Simulation summary

tetragonal Ag-Al compound Ag2Al (P4/nmm)
functional: DFT (r2SCAN)
remark: doubtful
density of states within about 0.4 eV of the Fermi level: 0.350 states/eV per atom

Sn2Se3 (P-3m1)
functional: HSE06+D3(BJ)
density of states within about 0.2 eV of the Fermi level: 0.309 states/eV per atom

tetragonal Cs2SnCl2I2 (I4/mmm), neutral missing Cl atom (VCl), 35-atom simulation cell
functional: DFT (r2SCAN)
net spin moment of the cell: 0.998 μB
largest spin moment on one atom: 0.173 μB

monoclinic W2CoRuCu3Ni (C2/m)
functional: hybrid DFT (HSE06)
calculated band gap: 0.0 eV

SrBiNO5 (P1), As substituting for Bi, 1 in 4
functional: hybrid DFT (HSE06)
substitution energy: 0.2 eV

rhombohedral copper tin chloride Cu2SnCl6 (R3), free-standing 2D crystal, number of layers: 1
functional: HSE06+BSE
binding energy of the lowest direct exciton: 1.226 eV
energy of the lowest bright exciton: 1.411 eV

tetragonal Rh-Co-Pt compound RhCo2Pt (I-4m2)
functional: hybrid DFT (HSE06)
calculated band gap: 0.0 eV

monoclinic Se8Te3O (C2)
functional: rev-vdW-DF2
remark: doubtful
onset of strong absorption (10 per μm): 1.044 eV

delafossite AgInO2
functional: HSE12
calculated widest gap near the Fermi level: 2.102 eV
calculated gap between filled and empty levels: 2.102 eV
measured: band gap 1.92 eV (α, delafossite)

monoclinic Cd5HgS3Se3 (Cm)
functional: DFT (PBEsol)
volume: 27 Å³/atom

tetragonal Rb2MoBr5I (I4mm), neutral missing Mo atom (VMo), 36-atom simulation cell
functional: hybrid DFT (HSE06)
density of states within about 0.4 eV of the Fermi level: 0.033 states/eV per atom
spin polarisation near the Fermi level: 42.13 %
net spin moment of the cell: 6 μB
largest spin moment on one atom: 1.641 μB

tetragonal cesium potassium sodium selenide CsKNa2Se2 (P4mm)
functional: optB88-vdW
volume: 31 Å³/atom

Sc4SbS2 (Cmcm)
functional: DFT (PBEsol)
elastic Debye temperature: 396.2 K

monoclinic Ta-Nb compound Ta3Nb8 (C2/m), (001) facet, 12.4 Å slab
functional: SOGGA
remark: doubtful: it includes the strain energy of another functional's geometry
surface energy: 2.9 J/m2

monoclinic hafnium zirconium gallium silicide Hf2Zr2GaSi (C2)
functional: DFT (PBEsol)
volume: 19 Å³/atom

tetragonal Ba4PBiO (I4mm), substitutional Se impurity at the Bi site (SeBi), site fraction 1/5
functional: DFT (PBEsol)
substitution energy: -1.1 eV

trigonal Y-Sc-Pd-Ga compound YScPd2Ga2 (P-3m1), (11-20) facet, 8.8 Å slab
functional: DFT (r2SCAN)
calculated band gap: 0.0 eV

TaAu5 (P-62m), (10-10) surface, 12.8 Å film
functional: DFT (PBEsol)
work function: 5.3 eV

tetragonal indium aluminum phosphide InAl4P5 (I-4m2), substitutional Cd impurity at the In site (CdIn), site fraction 1/5
functional: DFT (r2SCAN)
substitution energy: 1.3 eV

RaAl2Te4 (I422), K substituting for Ra, 1 in 4
functional: r²SCAN+rVV10
substitution energy: 2.8 eV

cubic Laves phase LaAl2 (Fd-3m), Ga substituting for Al, 1 in 16
functional: DFT (r2SCAN)
density of states within about 0.4 eV of the Fermi level: 0.550 states/eV per atom

trigonal Ag2HPO4 (P3112), substitutional Hg impurity at the Ag site (HgAg) (5-fold site), site fraction 1/6
functional: hybrid DFT (HSE06)
calculated widest gap near the Fermi level: 2.094 eV
calculated gap between filled and empty levels: 0.000 eV

orthorhombic Y-Au-Al compound YAuAl (Pnma)
functional: hybrid DFT (HSE06)
density of states within about 0.4 eV of the Fermi level: 0.408 states/eV per atom

tetragonal GaGe2Sb (I-42d), neutral missing Sb atom (VSb), 32-atom host supercell, chemical potentials taken from the elemental phases
functional: SevenNet-0 (machine-learned potential)
formation energy: 1.4 eV